We ran r2SCAN+rVV10 on perovskite-type PbTiO3 ((001) film at -2% biaxial strain, space group P4mm) (remark: not checked against measurements) and found that its mean lead–ligand distance is 2.646 Å, its shortest Pb bond length is 2.518 Å, its Pb-site ECoN is 8.3, its maximum Pb displacement from the ideal position is 0.47 Å, its mean titanium–ligand distance is 1.922 Å and its shortest Ti bond length is 1.769 Å.